First-principles data

Crystal	System	Theory	Remark	Thermochemical onset at 0 K [eV]
gas-phase dissociative ionization e⁻ + HfCp2Cl2 → HfCpCl2⁺ + Cp + 2 e⁻	-	ωB97M-V//ωB97X-D3(BJ)	not checked against measurements	10.73
electron-attachment-induced cleavage of vapor-phase MoCl5(SH) into neutral MoCl4(SH) and the atomic chlorine anion	-	B2GP-PLYP-D3(BJ)//ωB97X-D3(BJ)	not checked against measurements	-2.09
the gas-phase ion-pair formation e⁻ + BOCl → BCl⁺ + O⁻ + e⁻	-	CCSD(T)//ωB97X-D3(BJ)	not checked against measurements	16.66
the gas-phase dissociative electron attachment e⁻ + SnClBr2 → SnClBr + Br⁻	-	CCSD(T)//ωB97X-D3(BJ)	not checked against measurements	-1.95
gas-phase dissociative electron attachment e⁻ + MoCl4(OiPr) → MoCl4 + OiPr⁻	-	r²SCAN-D4//ωB97X-D3(BJ)	not checked against measurements	0.80
electron-attachment-induced cleavage of vapor-phase HfCl(NH2) into neutral Hf(NH2) and the atomic chlorine anion	-	ωB97M-V//ωB97X-D3(BJ)	not checked against measurements; the spin-orbit correction may lower a closed shell slightly too much	1.63
ion-pair process e⁻ + TiCl3(NC4H8)(g) → TiCl3⁻(g) + NC4H8⁺(g, rearranged) + e⁻	ligand: pyrrolidino	ωB97M-V//ωB97X-D3(BJ)	not checked against measurements; far from the other functionals	5.91
dissociative ionization of gaseous PdCl2 into PdCl + Cl⁺ + 2 e⁻ by electron impact	-	ωB97M-V//ωB97X-D3(BJ)	not checked against measurements	15.06